{"formula": "zinc-blende InP", "sg": "F-43m", "case": "In on P's site, net spin 1 μB at charge -1 and 0 μB at charge -2", "xc": "HISS", "total mass-weighted distortion ΔQ (-1/-2) [amu^½ Å]": 2.89, "largest shift in atomic position between the relaxed -1 and -2 charge states [angstrom]": 0.11}
{"formula": "wurtzite GaN", "sg": "No. 186", "case": "Zn_{Ga}–V_{Ga} center, spin magnetic moments of 1 and 0 μB in charge states +1 and 0, respectively", "xc": "DD-r2SCAN", "remark": "the same atoms are lower as another defect", "total mass-weighted distortion ΔQ (+1/0) [amu^½ Å]": 1.86, "largest shift in atomic position between the relaxed +1 and 0 charge states [angstrom]": 0.13}